Crystal  Space group  Functional  Remark  Result
B1 MgSe  -  DFT (r2SCAN)  -  averaged Mg self-IFC 62 N/m; averaged Se self-IFC 91 N/m
CaFeSn(PO4)3  R3c  r²SCAN+U  -  cV(298 K) 0.594 kJ/(kg K)
K2SrP4O12  I-4  DFT (r2SCAN)  -  ε(0) 6
Ag2CuTaTe4  P-42m  r²SCAN and r²SCAN+rVV10  signs depend on the cell's orientation  optical-phonon contribution to the Pockels tensor element r63 0.24 pm/V; optical-phonon contribution to the Pockels tensor element r41 0.55 pm/V